Simulation summary

Crystal & Symmetry & Method & Remark & Mixing enthalpy with respect to Fm-3m Cs$_2$SrMnBr$_6$ and Fm-3m Cs$_2$SrMnI$_6$ [meV atom⁻¹] \\
\hline
MnSrCs$_2$I$_5$Br & I4mm, No. 107 & r²SCAN & doubtful: the cell and its end members may not have kept one structure & 3.039 \\
MnSrCs$_2$I$_4$Br$_2$ & I4/mmm, No. 139 & r²SCAN+rVV10 & doubtful: the cell and its end members may not have kept one structure & 1.760 \\